Calculations on a sheet of ZrSnSe₄ (Pmn2₁) (2-layer stack) with TM yield a work function of 6.0 eV.
With hybrid DFT (HSE06), we obtain for YAgSe₂ (001) (P4̄2₁m) (12.8 Å thick film) a surface energy of 0.4 J/m2.
Calculations on YCd₇Se₈ (Fmm2) (dopants close together) with DFT (PBEsol) (remark: doubtful) yield an interaction energy of the pair (negative for attraction) of 0.908 eV.
With GW (G0W0 from PBEsol), we obtain for a (110) film of MgF₂ (ca. 10 Å thick) (remark: doubtful) a theoretical band gap of 10.8 eV.